Calculated properties

When the reaction BCl3(g) → BCl2* + Cl* (dissociative adsorption) at two bonded surface atoms (bare Ge and bare Ge) on hydrogen-passivated germanium (110) surface outside the reaction site (1.36 nm² cell) is calculated with r2SCAN+rVV10, the R(B-Ge) in the transition-state geometry, new bond is 2.97 Å, the R(Cl-Ge) in the transition-state geometry, new bond is 4.09 Å, the TS bond length of the B–Cl bond that is cleaved is 1.76 Å and the lower bound on the imaginary frequency of the transition state is 43 cm⁻¹.